First-principles data

RbKNaBi [#216] was studied in SCAN+rVV10, where its energy of formation equals -0.45 eV per atom.
Within HISS, Cr₂Ir [#63] (+1.12% shear, axes [100] and [010]) (remark: doubtful: the cell isn't fully relaxed) is found to have a density of states within about 0.2 eV of the Fermi level of 0.465 states/eV per atom, an energy relative to the unstrained cell of 0.090 meV/atom and a shear stress of 1.531 GPa.